Simulation summary

When a substitutional nitrogen impurity (N_O) in amorphous InGaZnO$_4$ prepared by melt quenching at 270 K/ps (O site, defect-free cell: d(O–Ga) = 1.90 Å, d(O–Zn) = 1.98, 2.05 Å, d(O–In) = 2.19 Å) is calculated with DD-PBE0 (remark: a learned potential made the glass; not checked against measurements, and a related check on crystals missed; a single hole may be bound too weakly; one site in one model), the effective two-electron correlation energy (U_eff) is -0.02 eV.